Simulation summary

Compound, Symmetry, Theory, Result
CNOF5, No. 1, r²SCAN+rVV10, volume per atom 13.2 Å³/atom
TaNiB, No. 62, "Meep, on r²SCAN", wire-grid polarizer extinction ratio at 365 nm 34.9 dB; transmission of the wire grid at 365 nm 64 %